Computed values

With DFT-r2SCAN, we obtain for a neutral Sn-on-Se antisite (site 3 of 3) in Ca3SnSe4 in Pmmm (32-atom cell) an average outward displacement of the defect's nearest neighbors of 0.085 Å and a largest displacement of a host atom of 0.137 Å.